Computed values

Bi4Sb4Se6TeS5 (Pm) by PBE+D3 (remark: doubtful: it includes the strain energy of another functional's geometry) => energy of mixing from Bi2Sb2Se3Te3 and Bi2Sb2Se3S3 in the R3m structure 5.898 meV/atom